First-principles data

Compound	Symmetry	System	experimental value	Functional	Remark	Result
brannerite UTi$_{2}$O$_{6}$	-	-	-	r2SCAN	-	net moment 0.22 μB per atom
ordered InSe$_{0.75}$S$_{0.25}$	P2/m, #10	2D sheet, thickness 1 layer	-	r2SCAN+D3(BJ)	doubtful	ionization potential 6.36 eV
ordered Ge$_{0.75}$Si$_{0.25}$C	Pm, #6	neutral C-on-Ge antisite (1-fold site), 32-atom supercell	-	SOGGA	-	density of states within about 0.4 eV of the Fermi level 0.230 states/eV per atom
Rh1 Si2 Ti2	P4/mbm, #127	-	-	optB86b-vdW	doubtful: it includes the strain energy of another functional's geometry	energy of formation -0.88 eV per atom
O2 Pb1	Pnma, #62	(100) facet, 16.3-Å-thick slab	bulk O2 Pb1 (β, P42/mnm): optical gap 1.7 eV	r2SCAN	doubtful: the gap is so narrow that the bands may be crossed or inverted	theoretical band gap 0.02 eV
ordered Cs$_{0.5}$Rb$_{0.5}$Mg$_{2}$Hg$_{2}$As$_{3}$	Fmmm, #69	-	-	LAK	doubtful: it includes the strain energy of another functional's geometry	energy of mixing from CsMg2Hg2As3 and RbMg2Hg2As3 in the Pmmm structure 1.227 meV/atom
ordered Sn$_{0.75}$Ge$_{0.25}$O$_{2}$	Cm, #8	neutral Ge-on-Sn antisite (site 3 of 3), 36-atom supercell	-	r2SCAN+D3(BJ)	-	theoretical widest gap near the Fermi level 2.571 eV; theoretical gap between filled and empty levels 2.571 eV
Nb2 O6 Sc1	P2$_{1}$/c, #14	(010) facet, 9.5-Å-thick slab	-	r2SCAN	-	surface energy 1.03 J/m²